{"compound": "AuSe₃V", "space_group": "P2/m, no. 10", "method": "r2SCAN+rVV10", "remark": "the magnetic order is undecided", "maximum local magnetic moment [Bohr magnetons]": 1.32, "magnetisation μ_0M [T]": 0.11, "Fermi-level spin polarization magnitude [%]": 44, "E(lowest non-FM order) − E(FM) [meV per magnetic atom]": 0.0}
{"compound": "Ge₂Se₄Ta", "space_group": "P3m1, no. 156", "method": "r2SCAN+rVV10", "remark": "the magnetic order is undecided", "maximum local magnetic moment [Bohr magnetons]": 0.34, "magnetisation μ_0M [T]": 0.05, "Fermi-level spin polarization magnitude [%]": 57, "E(lowest non-FM order) − E(FM) [meV per magnetic atom]": 1}
{"compound": "HfMn₄Nb", "space_group": "P6₃mc, no. 186", "method": "r²SCAN", "maximum local magnetic moment [Bohr magnetons]": 3.12, "magnetisation μ_0M [T]": 0.00, "Fermi-level spin polarization magnitude [%]": 0.00}
{"compound": "Co₃SiSn", "space_group": "Pmmm, no. 47", "method": "r²SCAN", "maximum local magnetic moment [Bohr magnetons]": 1.32, "magnetisation μ_0M [T]": 0.26, "Fermi-level spin polarization magnitude [%]": 28, "E(lowest non-FM order) − E(FM) [meV per magnetic atom]": 6}
{"compound": "FeO₆Sb₃", "space_group": "P2₁/c, no. 14", "method": "r2SCAN+U+rVV10", "maximum local magnetic moment [Bohr magnetons]": 3.80, "magnetisation μ_0M [T]": 0.00, "E(lowest non-FM order) − E(FM) [meV per magnetic atom]": -213}
{"compound": "Co₄Pd", "space_group": "C2/c, no. 15", "method": "r2SCAN+rVV10", "maximum local magnetic moment [Bohr magnetons]": 2.00, "magnetisation μ_0M [T]": 1.57, "Fermi-level spin polarization magnitude [%]": 71, "E(lowest non-FM order) − E(FM) [meV per magnetic atom]": 118}
{"compound": "IrTa2O7", "space_group": "P1", "method": "r2SCAN+rVV10", "maximum local magnetic moment [Bohr magnetons]": 0.41, "magnetisation μ_0M [T]": 0.00, "E(lowest non-FM order) − E(FM) [meV per magnetic atom]": -23}
{"compound": "Co2VSi", "space_group": "Fm-3m", "method": "r²SCAN", "maximum local magnetic moment [Bohr magnetons]": 1.20, "magnetisation μ_0M [T]": 0.78, "Fermi-level spin polarization magnitude [%]": 100, "E(lowest non-FM order) − E(FM) [meV per magnetic atom]": 99}
{"compound": "In₂NiO₅Sr", "space_group": "Pbam, no. 55", "method": "r2SCAN+U", "remark": "the magnetic order is undecided", "maximum local magnetic moment [Bohr magnetons]": 1.70, "magnetisation μ_0M [T]": 0.00, "E(lowest non-FM order) − E(FM) [meV per magnetic atom]": -0.4}
{"compound": "NdNi2SbO6", "space_group": "C2/m", "method": "r2SCAN+U+rVV10", "remark": "4f moments left out", "maximum local magnetic moment [Bohr magnetons]": 1.64, "magnetisation μ_0M [T]": 0.00, "E(lowest non-FM order) − E(FM) [meV per magnetic atom]": -22}
{"compound": "Ni₂O₆W", "space_group": "P3̄, no. 147", "method": "r2SCAN+U", "maximum local magnetic moment [Bohr magnetons]": 1.70, "magnetisation μ_0M [T]": 0.00, "E(lowest non-FM order) − E(FM) [meV per magnetic atom]": -12}
{"compound": "Co₃Cu₅", "space_group": "R3̄m, no. 166", "method": "r²SCAN", "remark": "the magnetic order is undecided", "maximum local magnetic moment [Bohr magnetons]": 1.93, "magnetisation μ_0M [T]": 0.70, "Fermi-level spin polarization magnitude [%]": 46, "E(lowest non-FM order) − E(FM) [meV per magnetic atom]": 2}
{"compound": "EuO₄PrTi", "space_group": "P1̄, no. 2", "method": "r2SCAN+U", "remark": "4f moments left out", "maximum local magnetic moment [Bohr magnetons]": 6.63, "magnetisation μ_0M [T]": 0.96, "E(lowest non-FM order) − E(FM) [meV per magnetic atom]": 2}
{"compound": "Mn₃O₄V", "space_group": "Cmmm, no. 65", "method": "r2SCAN+U", "maximum local magnetic moment [Bohr magnetons]": 4.26, "magnetisation μ_0M [T]": 0.00, "E(lowest non-FM order) − E(FM) [meV per magnetic atom]": -116}
{"compound": "Li₂MgSb₂Te₃Ti₃", "space_group": "P6₃mc, no. 186", "method": "r²SCAN", "maximum local magnetic moment [Bohr magnetons]": 1.24, "magnetisation μ_0M [T]": 0.00, "Fermi-level spin polarization magnitude [%]": 0.00, "E(lowest non-FM order) − E(FM) [meV per magnetic atom]": -49}
{"compound": "Fe2VO5", "space_group": "Cmc21", "method": "r2SCAN+U", "maximum local magnetic moment [Bohr magnetons]": 3.91, "magnetisation μ_0M [T]": 0.00, "E(lowest non-FM order) − E(FM) [meV per magnetic atom]": -97}
{"compound": "GaMo3O6", "space_group": "P1", "method": "r²SCAN", "remark": "the magnetic order is undecided", "maximum local magnetic moment [Bohr magnetons]": 0.26, "magnetisation μ_0M [T]": 0.00, "Fermi-level spin polarization magnitude [%]": 28, "E(lowest non-FM order) − E(FM) [meV per magnetic atom]": -2}
{"compound": "Cd₄LuMn₂S₁₈Sc₂Tl₃Zn₆", "space_group": "P3̄m1, no. 164", "method": "r²SCAN", "maximum local magnetic moment [Bohr magnetons]": 4.14, "magnetisation μ_0M [T]": 0.00, "E(lowest non-FM order) − E(FM) [meV per magnetic atom]": -117}
{"compound": "CoFeSb₂", "space_group": "P3̄m1, no. 164", "method": "r²SCAN", "maximum local magnetic moment [Bohr magnetons]": 2.69, "magnetisation μ_0M [T]": 0.00, "Fermi-level spin polarization magnitude [%]": 0.00, "E(lowest non-FM order) − E(FM) [meV per magnetic atom]": -53}
{"compound": "GaTi3O6", "space_group": "Pmn21", "method": "r2SCAN+U", "remark": "the magnetic order is undecided", "maximum local magnetic moment [Bohr magnetons]": 0.31, "magnetisation μ_0M [T]": 0.01, "Fermi-level spin polarization magnitude [%]": 20, "E(lowest non-FM order) − E(FM) [meV per magnetic atom]": 0.0}
{"compound": "CrGe₂", "space_group": "P4/mmm, no. 123", "method": "r²SCAN", "maximum local magnetic moment [Bohr magnetons]": 2.17, "magnetisation μ_0M [T]": 0.00, "Fermi-level spin polarization magnitude [%]": 0.00, "E(lowest non-FM order) − E(FM) [meV per magnetic atom]": -27}
{"compound": "Co₂O₅P", "space_group": "P4₁22, no. 91", "method": "r²SCAN", "maximum local magnetic moment [Bohr magnetons]": 2.77, "magnetisation μ_0M [T]": 0.00, "E(lowest non-FM order) − E(FM) [meV per magnetic atom]": -125}
{"compound": "Fe2Ni3Si3", "space_group": "Cmcm", "method": "r²SCAN", "maximum local magnetic moment [Bohr magnetons]": 2.34, "magnetisation μ_0M [T]": 0.00, "Fermi-level spin polarization magnitude [%]": 0.00, "E(lowest non-FM order) − E(FM) [meV per magnetic atom]": -54.5}
{"compound": "FeInMg₃N₄", "space_group": "P2₁/c, no. 14", "method": "r²SCAN", "maximum local magnetic moment [Bohr magnetons]": 3.23, "magnetisation μ_0M [T]": 0.00, "E(lowest non-FM order) − E(FM) [meV per magnetic atom]": -605}
{"compound": "Rb₆Te₁₄Ti₇", "space_group": "R3, no. 146", "method": "r²SCAN", "remark": "the magnetic order is undecided", "maximum local magnetic moment [Bohr magnetons]": 0.87, "magnetisation μ_0M [T]": 0.08, "E(lowest non-FM order) − E(FM) [meV per magnetic atom]": 0.0}
{"compound": "AlCo₆Zn", "space_group": "P4/mmm, no. 123", "method": "r²SCAN", "maximum local magnetic moment [Bohr magnetons]": 2.19, "magnetisation μ_0M [T]": 1.31, "Fermi-level spin polarization magnitude [%]": 52, "E(lowest non-FM order) − E(FM) [meV per magnetic atom]": 195}
{"compound": "perovskite CaO₃Tc", "method": "r²SCAN", "maximum local magnetic moment [Bohr magnetons]": 1.53, "magnetisation μ_0M [T]": 0.00, "E(lowest non-FM order) − E(FM) [meV per magnetic atom]": -241.1}
{"compound": "MgMnSe₆Ta₂", "space_group": "R3̄m, no. 166", "method": "r2SCAN+rVV10", "remark": "the magnetic order is undecided", "maximum local magnetic moment [Bohr magnetons]": 3.21, "magnetisation μ_0M [T]": 0.17, "Fermi-level spin polarization magnitude [%]": 78, "E(lowest non-FM order) − E(FM) [meV per magnetic atom]": 0.0}
{"compound": "Ga₂IrO₆", "space_group": "P2₁2₁2, no. 18", "method": "r²SCAN", "maximum local magnetic moment [Bohr magnetons]": 0.98, "magnetisation μ_0M [T]": 0.00, "E(lowest non-FM order) − E(FM) [meV per magnetic atom]": -110}
{"compound": "Cu₃MgO₁₂Si₄", "space_group": "Pmc2₁, no. 26", "method": "r2SCAN+U", "maximum local magnetic moment [Bohr magnetons]": 0.74, "magnetisation μ_0M [T]": 0.00, "E(lowest non-FM order) − E(FM) [meV per magnetic atom]": -2}
{"compound": "Cu₃O₄Si", "space_group": "I4̄2m, no. 121", "method": "r2SCAN+U", "maximum local magnetic moment [Bohr magnetons]": 0.55, "magnetisation μ_0M [T]": 0.00, "E(lowest non-FM order) − E(FM) [meV per magnetic atom]": -4}
{"compound": "KCuCl3", "space_group": "Cmcm", "method": "r2SCAN+U", "maximum local magnetic moment [Bohr magnetons]": 0.52, "magnetisation μ_0M [T]": 0.00, "E(lowest non-FM order) − E(FM) [meV per magnetic atom]": -91}